Computed values

fergusonite lutetium niobate (C2/c), P atom occupying an O lattice site (P$_{O}$) (3-fold site), 1-in-16 replacement by DFT (PBEsol) → ΔE$_{sub}$ 7.55 eV